Crystal; Space group; Case; Functional; Remark; Result
Mn3FeNi12; Cmmm; neutral Fe-on-Mn antisite (site 2 of 2), 32-atom cell, from the pure elements; GGA-PBEsol; -; formation energy -0.03 eV
orthorhombic ordered MoS₀.₅Se₁.₅; Pmm2; Cr_{Mo} defect (site 3 of 4), substitution level 1/8; GW (G0W0@r2SCAN); -; "theoretical widest gap near the Fermi level 0.955 eV; theoretical gap between filled and empty levels 0.955 eV"
BaMgF4; -; (010) film, about 7 Å thick, with H for the outermost F; r²SCAN; -; theoretical smallest direct gap 3.871 eV
orthorhombic zinc oxide; Pbca; -; r²SCAN; -; "lattice constant a 5.454 Å; lattice constant b 6.427 Å; lattice constant c 5.640 Å"
Co2ZnSi; P4/mmm; (110) surface, 15.2 Å film; GGA-PBEsol; -; surface energy 2.19 J/m²
rhombohedral intermetallic Ti₂Ta₂Ru₃Cu; R3m; Ta_{Ru}[0] defect (site 2 of 3), 32-atom simulation cell, with respect to the elemental phases; optB88-vdW; doubtful: it includes the strain energy of another functional's geometry; formation energy 0.71 eV
NaBi2NbO6; P21/c; -; GAM; -; theoretical smallest direct gap 2.539 eV
W2Mo4C5Si; P3m1; Sn substituting for Si, 1 in 4; PET-OMat-S (machine-learned potential); -; substitution energy 2.01 eV
U2Ir2In; P4/mbm; -; PBEsol+SOC; -; "density of states within about 0.2 eV of the Fermi level 2.076 states/eV per atom; largest spin moment on one atom 0.419 μB; largest orbital moment on one atom, in size 0.717 μB"
intermetallic V₃WRu₂; -; (010) slab, thickness ≈ 13 Å, indexed as {110} in the underlying cubic cell, Mn substituted for the outermost Ru; GGA-PBEsol; -; work function 4.81 eV
tetragonal K₂FeGeTe₄; I4̄2m; V_{Fe}[0] defect, 32-atom simulation cell, with respect to the elemental phases; r2SCAN+rVV10; -; formation energy 0.68 eV
Co2Ni3PtCu8; C2; -; GGA-PBEsol; -; theoretical band gap 0.00 eV
Ca2NiCuSn4; Amm2; (010) surface, 8.7 Å film; r2SCAN+rVV10; -; work function 3.80 eV
monoclinic HfZrS₂Se₂; P2₁/m; Se_{Hf}[0] defect, periodic cell with 24 atoms; TASK; -; "theoretical widest gap near the Fermi level 1.537 eV; theoretical gap between filled and empty levels 1.537 eV"
tetragonal Zr₃GeO₈; I4̄2m; Sn_{Zr} defect (8-fold site), substitution level 1/12; r²SCAN; -; "theoretical widest gap near the Fermi level 3.866 eV; theoretical gap between filled and empty levels 3.866 eV"
monoclinic rubidium lead cadmium selenide Rb₂PbCd₂Se₄; C2/m; -; GGA-PBEsol; -; formation energy -0.79 eV per atom